First-principles data

crystal; symmetry; theory; elastic stiffness constant C11 [GPa]; elastic stiffness constant C12 [GPa]; elastic stiffness constant C13 [GPa]; elastic stiffness constant C33 [GPa]; elastic stiffness constant C44 [GPa]; elastic stiffness constant C66 [GPa]
tetragonal RhPd2Zn5; I4/mmm, tetragonal; r2SCAN meta-GGA; 202; 138; 126; 190; 76.5; 94.0